With PBEsol, with HSE06's band energies, we obtain for KRhTe2 [R-3m] (carriers: electrons) a m*_DOS (electrons, HSE06 bands) of 0.96 m₀.

With PBEsol, with HSE06's band energies, we obtain for AlTlO2 [R32] (carriers: electrons) a m*_DOS (electrons, HSE06 bands) of 1.74 m₀ and a valley factor for conduction electrons of 4.9.